Computed values

| crystal | symmetry | case | method | result |
|---|---|---|---|---|
| ZrSiO4 | I41/amd | Pt on Si's site | DD-RSH-CAM | distance from the Pt atom to its nearest neighbour, O (charge -1) 1.92 Å; displacement of the Pt atom from the lattice site (charge -1) 0.00 Å; distance from the Pt atom to its nearest neighbour, O (charge -2) 1.98 Å; displacement of the Pt atom from the lattice site (charge -2) 0.00 Å; distance from the Pt atom to its nearest neighbour, O (charge -3) 1.94 Å; displacement of the Pt atom from the lattice site (charge -3) 0.85 Å |
| HfZrO4 | P-1 | Pt on Zr's site, an ordered alloy | r²SCAN | distance from the Pt atom to its nearest neighbour, O (charge -2) 1.98 Å; displacement of the Pt atom from the lattice site (charge -2) 0.84 Å; distance from the Pt atom to its nearest neighbour, O (charge -4) 1.93 Å; displacement of the Pt atom from the lattice site (charge -4) 1.39 Å |
| orthorhombic MgO<sub>2</sub>Zn | Pmc2<sub>1</sub>, orthorhombic | Pt-for-Zn substitution, ordered phase of the alloy | r²SCAN | distance from the Pt atom to its nearest neighbour, O (charge +2) 2.03 Å; displacement of the Pt atom from the lattice site (charge +2) 0.28 Å; distance from the Pt atom to its nearest neighbour, O (charge +1) 2.06 Å; displacement of the Pt atom from the lattice site (charge +1) 0.40 Å; distance from the Pt atom to its nearest neighbour, O (charge 0) 2.04 Å; displacement of the Pt atom from the lattice site (charge 0) 0.44 Å |
| cubic O<sub>3</sub>Sc<sub>2</sub> | - | interstitial Pt atom | HSE06 | distance from the Pt atom to its nearest neighbour, O (charge +4) 2.01 Å; distance from the Pt atom to its nearest neighbour, O (charge +2) 1.99 Å; distance from the Pt atom to its nearest neighbour, O (charge 0) 1.99 Å |